Calculated properties

Q: What does RPBE-D3//r2SCAN+rVV10 give for ZrCl₄ on hydroxylated h-La₂O₃(0001) (10.0 OH/nm²) (intact molecule, surface coverage 0.83 nm^-2) (remark: not checked against measurements; one of several forms of this termination; the surface is metastable, as it has a lower form; a bond of the surface opens)?
A: The adsorption energy (negative if bound) is -3.20 eV.

Task: estimate the transition-state theory on optB88-vdW//r2SCAN+rVV10 result for the reaction Ru(dmbd)(CO)3 → Ru(dmbd)(CO)2* + CO* (Ru(dmbd)(CO)3 = tricarbonyl(2,3-dimethylbutadiene)ruthenium) at a full inhibitor layer of butanal (bound by butanal → C4H7O* + ½ H2; 3.8 per nm²), less one molecule per cell, on clean (0001) surface of ruthenium (1.57 nm² surface unit cell, gas-phase pressure of 10 Pa) (remark: not checked against measurements; a higher saddle may lie on the way; an unconfirmed saddle; the inhibitors move aside, over an unknown barrier; the rate leaves out the wait in a deeper state, so may be far too fast; with estimated vibrations).
Answer: log10 of the reverse rate constant in s⁻¹ (250 °C) 11.1 and log10 of the reaction probability per collision (250 °C) 0.0

Task: estimate the r2SCAN+rVV10 result for wurtzite GaN with Mg on 4.17% of the cation sites and O on 4.17% of the anion sites (stress-free, one quasi-random Ga46Mg2N46O2 cell).
Answer: mean Bader charge of Ga 1.67 e, mean Bader charge of Mg 1.70 e, mean Bader charge of N -1.68 e and mean Bader charge of O -1.42 e

Q: What does rev-vdW-DF2 give for the transformation of surface-bound Mo(NH₂)Br₃ into surface-bound Mo(HBr)(NH)Br₂ on the Mo/N-terminated (001) facet of β-phase Mo₂N (remark: this method missed its lab check)?
A: The activation barrier from the adsorbed reactant is 2.90 eV.

Q: What does scalar-relativistic ωB97M-V give for a pair of neutral B and Lu atoms in vacuum (unrestricted formalism, lowest electronic state obtained) (remark: unlike r2SCAN's)?
A: The net number of unpaired spins (0.2 Å apart) is 2 and the net number of unpaired spins (0.3 Å apart) is 0.00.

Task: estimate the transition-state theory with Eckart tunneling on r2SCAN-D4//ωB97X-D3(BJ) result for the gas-phase reaction Si(CH3)3(N(CH3)2) + Si(OH)(CH3)(OSiH3)2 → Si(CH3)(OSiH3)2(OSi(CH3)3) + HN(CH3)2 (second reactant: a molecular model of a silanol beside a methyl; surface modeled: a low-k organosilicate) (remark: not checked against measurements; part of the path wasn't followed, so the barrier may be higher).
Answer: log10 of the rate constant in cm³ molecule⁻¹ s⁻¹ (100 °C, high-pressure limit) -21.7, log10 of the rate constant in cm³ molecule⁻¹ s⁻¹ (200 °C, high-pressure limit) -20.9, log10 of the rate constant in cm³ molecule⁻¹ s⁻¹ (300 °C, high-pressure limit) -20.3 and log10 of the rate constant in cm³ molecule⁻¹ s⁻¹ (400 °C, high-pressure limit) -19.9

Q: What does DFT-r2SCAN give for an isolated 3.01 nm thick (111) slab of rhodium aluminide (Pm3̄m) (35 atomic layers, symmetric Al termination)?
A: The relaxed interlayer spacing (layers 1 and 2 from the top) is 0.864 Å, the relaxed interlayer spacing (layers 2 and 3 from the top) is 0.630 Å and the relaxed interlayer spacing (layers 3 and 4 from the top) is 1.076 Å.

Task: estimate the LAK on r2SCAN geometries result for a Zn atom (bonded to 4 O at 1.93 to 2.05 Å) in amorphous InGaZnO₄ (quenched, defect-free, sample ID 7) (remark: such values missed their lab check; a learned potential made the glass).
Answer: quadrupole coupling C_Q of ⁶⁷Zn 29.0 MHz

Q: What does r2SCAN ΔSCF on r2SCAN+rVV10 geometries give for an O atom (in C6H14O3V; bonded to C and V; one of 2 alike) of the adsorbed product of the step O-H* + VO(OiPr)3 → O-VO(OiPr)2* + iPrOH on low-cristobalite SiO₂ (101) facet terminated by single silanols at 4.9/nm² (at a coverage of 0.61/nm²) (remark: its lab check passed, but had no case like this; the product may have lower forms)?
A: The core-level O 1s binding energy (from the vacuum level of the adsorbate-free surface, calibrated to one measured line) is 537.38 eV, the core-level O 1s binding-energy shift (relative to the substrate's own line) is -0.59 eV, the initial-state part of the O 1s shift (relative to the substrate's own line) is 0.51 eV and the final-state (screening) part of the O 1s shift (relative to the substrate's own line) is -1.10 eV.

Task: estimate the ωB97X-D3(BJ) result for gaseous SbH⁺ (doublet, cation of: antimony monohydride).
Answer: Sb-H distance 1.702 Å

Q: What does DFT-r2SCAN give for the W_Cu–S_Cu defect pair in copper (Fm3̄m) (108-site supercell, pair separation 4.55 Å, lattice-site separation 4.37 Å, 2 common host neighbors) (remark: this method missed its lab check on indium's pairs in Cu and Ag; the interaction reaches far, so further shells and periodic images may matter)?
A: The binding energy (positive if they attract) is 0.082 eV.

Q: What does HSE06 ΔSCF on r2SCAN+rVV10 geometries give for a C atom (bonded to N and 3 C) of gaseous (tert-butylimido)tris(diethylamido)niobium (Nb(NtBu)(NEt2)3) (isolated molecule) (remark: its lab check passed, but lacked some of these elements)?
A: The core-level C 1s binding energy (from the vacuum level, calibrated to one measured line) is 290.91 eV and the core-level C 1s binding-energy shift (relative to C bonded to 4 H in gaseous CH4) is 0.07 eV.

Q: What does r2SCAN on r2SCAN+rVV10 geometries give for the reaction Si-CH3 + NH3 → Si-NH2 + CH4 of one molecule with one Si-CH3 bond in methyl-terminated OSG (SiCOH) with Me/Si = 1.0 (Si₂₂C₂₂O₃₃H₆₆ cell) (lowest among the bonds of this kind examined) (remark: barely checked against measurements; the glass is a bond-switching model; probably about 0.2 eV too low, to judge by coupled cluster on molecules; the molecule may have easier ways to react)?
A: The transition-state energy (relative to the free gas and the empty glass) is 1.86 eV.

Q: What does scalar-relativistic r2SCAN give for a pair of neutral Ru and In atoms in vacuum (lowest state found, E(AB) − E(A) − E(B)) (remark: not checked against measurements)?
A: The interaction energy (2.4 Å apart) is -1.812 eV.

Q: What does LAK on r2SCAN geometries give for a Ga atom (bonded to 4 O; 3.03 Å from the defect) at an O vacancy holding one H (charge -1; as H on metal; the missing O was bonded to 1 In and 2 Ga; nearest metals Ga at 1.7 Å, In at 1.8 Å, Ga at 2.3 Å, Ga at 3.2 Å and Ga at 3.3 Å) in non-crystalline In–Ga–Zn oxide with [In]:[Ga]:[Zn] = 1:4:1 (remark: such values missed their lab check; a learned potential made the glass; metals trap two of the electrons, and in HSE06 such forms are almost never as stable as charge +1)?
A: The quadrupole coupling C_Q of ⁷¹Ga is 17.9 MHz.

Task: estimate the DLPNO-CCSD(T)/CBS//B3LYP-D4 plus ωB97M-V/SMD solvation with no outer waters result for the aqueous speciation reaction [Ge(OH)₄] + C₂H₆O₂ = [Ge(C₂H₅O₂)(OH)₃] + H₂O (ligand, in any protonation state: ethylene glycol) (remark: not checked against measurements, and ωB97M-V/SMD's mean absolute error on binding constants is 8.1 log units).
Answer: log10 of the equilibrium constant at 25 °C -1.8

Q: What does DFT-PBEsol give for rock-salt SnP (Fm-3m) (remark: not checked against measurements)?
A: The electron-phonon coupling constant λ is 0.453, the transport electron-phonon coupling constant λ_tr is 0.503 and the logarithmic average phonon energy ω_log is 20.6 meV.

Q: What does HSE06 on r2SCAN geometries give for a Ga atom (bonded to 4 O; 3.99 Å from the defect) at interstitial H (charge -1; as H on metal; nearest metals Zn at 1.6 Å, Zn at 1.7 Å, Zn at 2.9 Å, Ga at 3.2 Å and In at 3.5 Å) in non-crystalline In–Ga–Zn oxide with [In]:[Ga]:[Zn] = 1:1:4 (remark: such values missed their lab check; a learned potential made the glass; usually not the lowest form at this charge; includes a lasting rearrangement of the glass)?
A: The quadrupole coupling C_Q of ⁷¹Ga is -18.6 MHz.

Task: estimate the r2SCAN+rVV10 result for a top Al atom (originally bonded to 3 O and 3 F) carrying 1 CF3COO (the surface has 1 F fewer) on fluorinated α-phase Al₂O₃(0001) with 15.3 F per square nanometre (lateral cell area of 1.37 nm²).
Answer: Bader charge of the Al atom 2.62 e, total Bader charge of the ligands -0.87 e, outward displacement of the Al atom 0.02 Å, length of the Al atom's shortest bond to the surface 1.76 Å and number of the Al atom's remaining bonds to the surface 5

Task: estimate the PBEsol on rescaled r2SCAN geometries result for a free-standing 2.96 nm thick (101) film of MoSi2 (I4/mmm) (30 atomic layers, both faces Si-terminated and cut 0.99 Å above the next Mo layer, 300 K, current along [010]) (remark: not checked against measurements).
Answer: ballistic conductance per width (Fermi level shifted by -0.2 eV) 11.8 G₀/nm, ballistic conductance per width (Fermi level shifted by -0.1 eV) 10.4 G₀/nm, ballistic conductance per width (Fermi level shifted by +0.1 eV) 9.07 G₀/nm and ballistic conductance per width (Fermi level shifted by +0.2 eV) 7.20 G₀/nm

Task: estimate the a collision-limit estimate on PBE0-D3(BJ) with Lindemann falloff result for the gas-phase reaction SiF(CH3)3 → SiF(CH2)(CH3)2 + H (remark: not checked against measurements).
Answer: log10 of an upper bound on the rate constant in s⁻¹ (300 °C, in 100 Pa of N2) -20.0

Q: What does rev-vdW-DF2 give for CH₃NCH on Al/Ni-terminated NiAl(110) (remark: this method missed its lab check)?
A: The formation energy (against CH4(g), NH3(g) and H2(g)) is 2.13 eV.

Task: estimate the rev-vdW-DF2 result for cyclo[CH(SiI3)CHCHCHCH] adsorbed on Si-terminated Mo3Si(110).
Answer: shortest bond from adsorbate I to surface Mo 2.85 Å, shortest bond from adsorbate Si to surface Si 2.46 Å, longest I-Si bond length within the adsorbate 2.82 Å, Si-C bond length within the adsorbate 1.99 Å and longest C-C bond length within the adsorbate 1.49 Å

Task: estimate the r2SCAN + T-matrix and Boltzmann transport result for an indium-for-gallium substitution in cubic gallium phosphide (1 × 10²⁰ neutral defects per cubic centimeter) (remark: this method missed its lab check).
Answer: mean phonon-defect scattering rate from the mass change alone (0.5 THz) 0.0039 ns⁻¹, mean phonon-defect scattering rate from the mass change alone (1 THz) 0.078 ns⁻¹, mean phonon-defect scattering rate from the mass change alone (1.5 THz) 0.59 ns⁻¹, mean phonon-defect scattering rate from the mass change alone (2 THz) 4.2 ns⁻¹ and mean phonon-defect scattering rate from the mass change alone (3 THz) 30 ns⁻¹

Q: What does PBE0-D3(BJ)//ωB97X-D3(BJ) give for gaseous SI (name: sulfur monoiodide) (remark: not checked against measurements)?
A: The vertical ionization energy is 9.01 eV, the vertical electron affinity is 2.34 eV, the adiabatic electron affinity is 2.43 eV and the anion vertical detachment energy is 2.47 eV.

Task: estimate the scalar-relativistic PBE0 result for a pair of neutral Li and Lu atoms in vacuum (lowest state found, E(AB) − E(A) − E(B)) (remark: not checked against measurements).
Answer: interaction energy (0.9 Å apart) 49.71 eV, interaction energy (1 Å apart) 32.65 eV, interaction energy (1.1 Å apart) 21.60 eV, interaction energy (1.2 Å apart) 14.44 eV, interaction energy (1.3 Å apart) 9.806 eV and interaction energy (1.4 Å apart) 6.783 eV

Task: estimate the transition-state theory on rev-vdW-DF2//r2SCAN+rVV10 (no better than guessing on published processes) result for the initial uptake of PH3 with no inhibitor on chlorine-terminated silicon (100) (2×1, one chlorine per dimer atom) compared to amorphous SiO₂ with 4.1 OH groups per square nanometer (P_prec = 10 Pa) (remark: this method missed its lab check on sticking probabilities; first steps on ideal surfaces, not a film's selectivity; one patch of a glass that a learned potential made; the limits are for a further step that takes 1 s or no time; the slab has a lower form; this approach missed its lab check on selectivity).
Answer: lower limit of log10 of the uptake rate on Cl-terminated Si over that on SiO2 (400 °C) 7.7, lower limit of log10 of the uptake rate on Cl-terminated Si over that on SiO2 (500 °C) 6.7, lower limit of log10 of the uptake rate on Cl-terminated Si over that on SiO2 (600 °C) 5.8, upper limit of log10 of the uptake rate on Cl-terminated Si over that on SiO2 (400 °C) 11.9, upper limit of log10 of the uptake rate on Cl-terminated Si over that on SiO2 (500 °C) 10.4 and upper limit of log10 of the uptake rate on Cl-terminated Si over that on SiO2 (600 °C) 9.3

Task: estimate the B2GP-PLYP-D3(BJ)//ωB97X-D3(BJ) result for the electron-attachment-induced cleavage of vapor-phase InO₂ into neutral InO and the atomic oxygen anion (remark: not checked against measurements).
Answer: thermochemical threshold energy at 0 K 0.99 eV

Q: What does PBEsol ΔSCF on r2SCAN+rVV10 geometries give for a surface Hf atom (bonded to 6 O, and to O of the adsorbate; 0.9 Å below the adsorbate-free surface's top heavy atom; one of 3 alike) beside intact adsorbed Mo(CO)6 on clean monoclinic HfO₂(1̄11) slab (at a coverage of 0.76/nm²) (remark: its lab check passed, but had no case like this; less sure for a transition metal in a compound)?
A: The core-level Hf 4f7/2 binding-energy shift (relative to the substrate's own line) is 0.04 eV.

Q: What does a collision-limit estimate on ωB97M(2)//PBE0-D3(BJ) give for the gas-phase reaction SiF3(OMe) → SiF2(OMe) + F (remark: not checked against measurements)?
A: The log10 of an upper bound on the high-pressure rate constant in s⁻¹ (200 °C) is -56.9, the log10 of an upper bound on the high-pressure rate constant in s⁻¹ (300 °C) is -43.8 and the log10 of an upper bound on the high-pressure rate constant in s⁻¹ (400 °C) is -34.7.

Q: What does r2SCAN+rVV10 give for tetragonal (P4mm) KNbO₃(001) sandwiched between SrO-terminated SrVO₃(001) electrodes under short-circuit conditions (abrupt interfaces, cubic-phase perovskite SrVO₃ strained to match a single-domain, NbO₂-terminated film of 17 cation planes) (remark: this method missed its lab check; sensitive to the k-mesh; carriers spilled into the film in r2SCAN+rVV10, so barriers and fields reflect a pinned band edge, not the interface; includes any change in the interface's bonding)?
A: The change in the electron barrier on polarization switching (pointing away from the electrode minus toward it) is 0.11 eV, the change in the electron barrier on polarization switching (pointing away from the electrode minus toward it, scaled to a thick film) is 0.16 eV and the effective screening length is 0.019 Å.

Q: What does CCSD(T)//ωB97X-D3(BJ) give for gaseous GeMeEt (name: ethyl(methyl)germanium) (remark: not checked against measurements)?
A: The vertical ionization energy is 8.25 eV, the adiabatic ionization energy is 7.81 eV, the vertical electron affinity is 0.48 eV, the adiabatic electron affinity is 0.59 eV and the anion vertical detachment energy is 0.63 eV.